Simulation summary

Calculations on Mn(Cu) in orthorhombic Pd5Cu2Sb (space group Fmmm) (1 out of 8) with PET-OMat-S (machine-learned potential) yield a substitution energy of -0.2 eV.
With SevenNet-l3i5+D3(BJ) (machine-learned potential), we obtain for Ca(Ga) (site 1 of 2) in 3R-gallium(II) selenide (1 out of 14) a substitution energy of -1.0 eV.
With DFT-HSE06, we obtain for Zn(Fe) in tetragonal HfFeAl5 (space group P4/mmm) (1 out of 4) a substitution energy of 0.5 eV.
Calculations on N(O) in η-carbide-type Ti4Ni2O (1 out of 4) with DFT-PBEsol yield a substitution energy of 1.5 eV.
Calculations on As(N) in pyrite-type GeN2 (1 out of 16) with r²SCAN+D3(BJ) (remark: doubtful: it includes the strain energy of another functional's geometry) yield a substitution energy of 4.6 eV.
With r²SCAN+D3(BJ), we obtain for Sb(S) in orthorhombic WMoSSe3 (space group Pmm2) (1 out of 8) a substitution energy of 2.6 eV.
With r²SCAN+SOC, we obtain for Cd(Mg) in orthorhombic Mg2Pd8Zn (space group Cmmm) (1 out of 6) (remark: doubtful: it includes the strain energy of another functional's geometry) a substitution energy of 0.7 eV.
With DFT-r2SCAN, we obtain for Ga(Al) in monoclinic Fe3Ni4Al (space group C2/m) (1 out of 4) a substitution energy of 0.4 eV.